Calculated properties

formula	case	method	remark	ΔE_diss(0 K) [eV]
the gas-phase dissociation C2F5⁻ → CF3⁻ + CF2	parent molecule: pentafluoroethyl radical	ωB97M-V//ωB97X-D3(BJ)	not checked against measurements	2.48
the gas-phase dissociation GeMe2Cl2⁺ → GeMe2Cl⁺ + Cl	-	ωB97M-V//ωB97X-D3(BJ)	not checked against measurements	1.08